Calculated properties

1. bare Ru(0001) vs. a-HfO₂ (6.7 OH/nm²), initial uptake of tricarbonyl(trimethylenemethane)ruthenium after the inhibitor acetylacetone (enol) (100 Pa; a layer with a one-molecule gap in each cell wherever it stays), at 10 Pa precursor: transition-state theory on optB88-vdW//r2SCAN+rVV10 (no better than guessing on published processes) (remark: r2SCAN+rVV10 missed its lab check on sticking probabilities; first steps on ideal surfaces, not a film's selectivity; one patch of a glass that a learned potential made; the limits are for a further step that takes 1 s or no time; this approach missed its lab check on selectivity; uptake on HfO2 may be too high; uptake on Ru(0001) is rough) lower bound on log10 of the ratio of uptake rates, Ru(0001) to HfO₂, at 150 °C 20.3, lower bound on log10 of the ratio of uptake rates, Ru(0001) to HfO₂, at 250 °C 17.1, upper bound of log_10(r_Ru(0001)/r_HfO₂), r = uptake rate, at 150 °C 22.2, upper bound of log_10(r_Ru(0001)/r_HfO₂), r = uptake rate, at 250 °C 18.3